Calculated properties

Task: estimate the rev-vdW-DF2 result for the elementary step HCOOH* → CHOH* + O* on Ir(211) precovered with 1.6 cyclopentadienyl groups per nm² (1.82 nm² cell).
Answer: O–C distance in the transition state, breaking bond 1.98 Å, magnitude of the imaginary frequency at the transition state in the rigid-slab approximation 388 1/cm, Bader charge on the adsorbate in the transition state (net) -0.57 e and ZPE difference between transition state and initial state -0.05 eV

Task: estimate the rev-vdW-DF2 result for the reaction HCOOH* → CHOH* + O* on Mo(110) precovered with 2.9 (CH3)3CN per nm² (1.75 nm² cell).
Answer: O–C distance in the transition state, breaking bond 1.77 Å, magnitude of the imaginary frequency at the transition state in the rigid-slab approximation 458 1/cm, Bader charge on the adsorbate in the transition state (net) -1.24 e and ZPE difference between transition state and initial state -0.05 eV